DFT results

1. Cr3Zn2N in P4132: r²SCAN magnetization M 0.50 μB per atom